Calculated properties

compound & symmetry & case & theory & remark & result \\
\hline
hcp elemental ruthenium & P6$_{3}$/mmc, hexagonal & ruthenium-vacancy-assisted migration of ruthenium-site tantalum & r2SCAN & - & migration barrier in all three dimensions 2.40 eV; highest TS energy among impurity hops 1.17 eV; activation energy for diffusion 5.13 eV; formation energy ΔE$_{f}$ per vacancy 2.89 eV; solute-vacancy binding energy (positive when binding is favorable) 0.15 eV \\
NaNb$_{3}$O$_{8}$ (sodium triniobate) & Ibam, orthorhombic & (110) surface, 2 O termination above O and Na$_{2}$Nb$_{2}$, from the bulk band edges & HSE06 & - & electron affinity χ 3.58 eV \\
Cd$_{4}$Te$_{3}$Se & R3m, rhombohedral & vacancy on the tellurium sublattice, at (0, 0, 0.94) on Wyckoff site 3a, growth optimized to form this defect & r2SCAN+rVV10 with HSE06 band edges & - & defect formation energy E^f for a mid-gap Fermi level 1.48 eV \\
SrSn3S4 & Pm & Gd on Sn's site, site 1a at 0.21 0 0.51 & HSE06 & further charges may be stable; 4f levels left out & (+1/0) thermodynamic transition level above the valence band edge 1.08 eV; (+1/0) thermodynamic transition level below the conduction band edge 0.00 eV \\